{"formula": "a-InGaZnO (In:Ga:Zn = 5:1:6)", "case": "O atom (neighbours In at 2.03 Å (which has 5 O), In at 2.05 Å (5 O), In at 2.08 Å (5 O); 3.04 Å from the defect) at interstitial H (charge -1; as H on metal; nearest metals Zn at 1.7 Å, Zn at 1.9 Å, In at 2.3 Å, Zn at 2.5 Å and Zn at 3.1 Å)", "xc": "r²SCAN ΔSCF", "remark": "not checked against measurements; a learned potential made the glass; usually not the lowest form at this charge; includes a lasting rearrangement of the glass; without the cell's charged background, about 0.2 eV higher per unit of positive charge", "core-level O 1s binding-energy shift (relative to its element's mean in the defect-free film) [eV]": -0.10}
{"formula": "bare (111) surface of cubic bixbyite In2O3", "case": "O atom (in CHO2; bonded to C, and to In of the surface; one of 2 alike) of reacted HCOOH (split into CHO2 (on In) and H (on O)), coverage 0.56 × 10¹⁴ cm⁻²", "xc": "r²SCAN ΔSCF on r²SCAN+rVV10 geometries", "remark": "not checked against measurements; other products may be lower", "core-level O 1s binding-energy shift (relative to O bonded to C in gaseous HCOOH) [eV]": -1.57, "initial-state part of the O 1s shift (relative to O bonded to C in gaseous HCOOH) [eV]": 0.51, "final-state (screening) part of the O 1s shift (relative to O bonded to C in gaseous HCOOH) [eV]": -2.08}